When MnFePtNi₅ (Pmm2, no. 25) is calculated with PET-OMat-S (machine-learned potential), the shear modulus (Hill average) is 92.80 GPa, the Young's modulus (Hill average) is 235.7 GPa, the Poisson's ratio (Hill average) is 0.270, the longitudinal speed of sound in a polycrystal is 5.299 km/s, the transverse speed of sound in a polycrystal is 2.974 km/s and the elastic Debye temperature is 432.1 K.